Calculated properties

- ordered Sn0.375Si0.125Ge0.5 (P3m1, trigonal), Sb on the Ge site (next to 1 Ge and 3 Si), Sb doping level: 25%: DFT-PBE calculated HOMO-LUMO energy gap ΔEHL 0.000 eV
- SnPb3S4 (Pm-3m): PET-OMAD-S (machine-learned potential) atomic volume 25 Å^3/atom